compound; system; method; remark; ¹⁷O quadrupolar coupling constant C_Q [MHz]
amorphous InGaZnO4 (cooled at 270 K/ps); "O atom (bonded to 2 In, 1 Ga and 1 Zn; 2.97 Å from the defect) at an O vacancy holding one H (charge +1; as H on metal; the missing O was bonded to 2 In and 2 Zn; nearest metals Zn at 2.0 Å, Zn at 2.0 Å, In at 2.1 Å, Zn at 3.2 Å and Ga at 3.3 Å)"; HSE06 on r2SCAN geometries; "such values missed their lab check; a learned potential made the glass; includes a lasting rearrangement of the glass"; 3.27